{"formula": "Fe8N(1 0 1) surface", "sg": "I4/mmm, #139", "case": "d_slab = 12.4 Å", "xc": "HSE06 hybrid DFT", "vacuum work function [eV]": 4.5}
{"formula": "GaPd8Ge2(0 0 1) surface", "sg": "Immm, #71", "case": "d_slab = 11.6 Å", "xc": "PET-MAD-S 1.6 (machine-learned potential)", "E_surf [J m-2]": 1.4}
{"formula": "HfSe4", "sg": "P4/mcc, #124", "xc": "r2SCAN meta-GGA", "computed Eg [eV]": 0.0}
{"formula": "Zn5AgSc4", "sg": "P4/mmm, #123", "case": "neutral v_Zn center (site 2 of 3), pure-element reservoirs, 40-atom supercell", "xc": "PET-OMAD-S (machine-learned potential)", "defect formation enthalpy ΔHf [eV]": 1.2}
{"formula": "Ga5Ti2(1 0 0) surface", "sg": "P4/mbm, #127", "case": "d_slab = 9.0 Å", "xc": "PBEsol+D3(BJ)+SOC", "remark": "doubtful: it includes the strain energy of another functional's geometry", "E_surf [J m-2]": 2.3}
{"formula": "AlGaZnSc", "sg": "Pmmm, #47", "case": "neutral Sc_Al center, 32-atom supercell", "xc": "r2SCAN+SOC", "near-Fermi-level density of states (DOS, window half-width ≈ 0.4 eV) [states/eV per atom]": 0.353}
{"formula": "Ga4Ca3Si2", "sg": "C2/m, #12", "xc": "PET-MAD-S 1.6 (machine-learned potential)", "remark": "without LO-TO splitting", "highest phonon wavenumber at q = 0 (without LO–TO splitting) [1/cm]": 375}
{"formula": "CoFe7", "sg": "P4/mmm, #123", "xc": "PBEsol+DMFT", "largest paramagnetic-state d-shell local moment at long times [μB]": 1.824, "largest unscreened (instantaneous) d-shell local moment [μB]": 2.362}
{"formula": "ZnNiPtTi(1 0 0) surface", "sg": "I-4m2, #119", "case": "d_slab = 5.7 Å", "xc": "r2SCAN+rVV10", "E_surf [J m-2]": 2.5}
{"formula": "GaPd2Ba(10-10) surface", "sg": "P63/mmc, #194", "case": "d_slab = 7.6 Å", "xc": "HISS", "vacuum work function [eV]": 3.0}
{"formula": "CoRuSc6(1 0 0) surface", "sg": "I4/mmm, #139", "case": "d_slab = 11.1 Å", "xc": "HSE06 hybrid DFT", "remark": "doubtful", "vacuum work function [eV]": 3.4}
{"formula": "In7Te10", "sg": "R32, #155", "case": "Mg_Te center (site 5 of 5), sublattice concentration 1/20", "xc": "sX-LDA", "remark": "doubtful: a label or description may not fit the structure that was computed", "computed maximum gap around the Fermi energy [eV]": 0.653, "computed energy gap between occupied and unoccupied states [eV]": 0.653}
{"formula": "Ir3Mn", "sg": "P-6m2, #187", "case": "Cu_Mn center, sublattice concentration 1/9", "xc": "HSE06 hybrid DFT", "near-Fermi-level density of states (DOS, window half-width ≈ 0.4 eV) [states/eV per atom]": 0.714}
{"formula": "SnIrSr5N2", "sg": "P4/mmm, #123", "case": "neutral Ir_Sn center, 36-atom supercell", "xc": "DFT (PBEsol)", "remark": "not the ground state", "near-Fermi-level density of states (DOS, window half-width ≈ 0.4 eV) [states/eV per atom]": 0.661, "electron spin polarization in an energy window around EF [%]": -0.39, "net spin magnetization integrated over the cell [μB]": 6.338, "largest atomic spin magnetic moment [μB]": 0.555}
{"formula": "PtCoNi6", "sg": "Pmm2", "xc": "PET-OMat-S (machine-learned potential)", "cell volume per atom [Å³/atom]": 12}
{"formula": "Y3C", "sg": "Immm", "case": "Ca substituting for Y (site 1 of 2), 1 in 27", "xc": "r2SCAN+SOC", "remark": "doubtful: it includes the strain energy of another functional's geometry", "substitution energy E_sub [eV]": 0.6}
{"formula": "SnGaIr2Ba(1 0 0) surface", "sg": "P4/nmm, #129", "case": "d_slab = 6.6 Å", "xc": "r2SCAN meta-GGA", "mean NN distance [Å]": 2.704, "slab thickness d between the centres of the outermost atoms [Å]": 4.984, "minimum interatomic distance [Å]": 2.472}
{"formula": "BiPd9Fe2", "sg": "P4/mmm, #123", "xc": "DFT (PBEsol)", "cell length a [Å]": 3.918, "cell length c [Å]": 11.69}
{"formula": "monoclinic barium bismuth oxide", "sg": "C2/m, #12", "xc": "r2SCAN+rVV10", "computed maximum gap around the Fermi energy [eV]": 0.282, "computed energy gap between occupied and unoccupied states [eV]": 0.282}
{"formula": "CuPS", "sg": "Pnma, #62", "case": "Se_P center, sublattice concentration 1/8", "xc": "DFT (PBEsol)", "near-Fermi-level density of states (DOS, window half-width ≈ 0.4 eV) [states/eV per atom]": 0.186}
{"formula": "Os3ZrB2", "sg": "P6/mmm, #191", "xc": "HSE06 hybrid DFT", "computed Eg [eV]": 0.0}
{"formula": "AlAg7(1 0 0) surface", "sg": "I4/mmm, #139", "case": "d_slab = 8.1 Å", "xc": "r2SCAN+SOC", "remark": "doubtful: it includes the strain energy of another functional's geometry", "E_surf [J m-2]": 1.1}
{"formula": "GaSb", "sg": "I-4m2", "case": "(100) surface, 5.5 Å film", "xc": "vdW-DF3-opt2", "remark": "doubtful: it includes the strain energy of another functional's geometry", "E_surf [J m-2]": 0.3}
{"formula": "Mg4FeRh5", "sg": "P4/mmm", "case": "(101) surface, 12.0 Å film", "xc": "r2SCAN meta-GGA", "mean NN distance [Å]": 2.594, "slab thickness d between the centres of the outermost atoms [Å]": 11.27, "minimum interatomic distance [Å]": 2.424}
{"formula": "Si6Ge5Sn", "sg": "Pm, #6", "case": "Al_Si center (site 4 of 6), sublattice concentration 1/24", "xc": "DFT-LDA", "remark": "doubtful: it includes the strain energy of another functional's geometry", "substitution energy E_sub [eV]": 0.6}
{"formula": "MnFeS3", "sg": "P21/m", "case": "(010) surface, 4.8 Å film", "xc": "DFT (PBEsol)", "remark": "doubtful", "mean NN distance [Å]": 2.125, "slab thickness d between the centres of the outermost atoms [Å]": 3.967, "minimum interatomic distance [Å]": 2.082}
{"formula": "AlInAg2Pd2Zr2", "sg": "P-4m2, #115", "case": "neutral v_In center, 32-atom supercell", "xc": "r2SCAN meta-GGA", "near-Fermi-level density of states (DOS, window half-width ≈ 0.4 eV) [states/eV per atom]": 0.469}
{"formula": "Al5Cu4Rh(1 0 1) surface", "sg": "P4/m, #83", "case": "d_slab = 10.9 Å", "xc": "r2SCAN+rVV10", "near-Fermi-level density of states (DOS, window half-width ≈ 0.2 eV) [states/eV per atom]": 0.303}
{"formula": "SnTi2Mg", "sg": "P4/mmm, #123", "case": "Pb_Mg center, 12.5% Pb doping", "xc": "HISS", "near-Fermi-level density of states (DOS, window half-width ≈ 0.4 eV) [states/eV per atom]": 0.512}
{"formula": "CuCo4Ti5(1 1 0) surface", "sg": "P4/mmm, #123", "case": "d_slab = 6.2 Å", "xc": "DFT (PBEsol)", "vacuum work function [eV]": 4.1}
{"formula": "Al5Zn2Ba(1 0 0) surface", "sg": "Immm, #71", "case": "d_slab = 8.5 Å", "xc": "HSE06 hybrid DFT", "computed Eg [eV]": 0.0}
{"formula": "CrI3", "sg": "R-3", "case": "sheet, 2 layers", "xc": "HSE06+D3(BJ)", "net magnetization [Bohr magnetons per atom]": 0.8}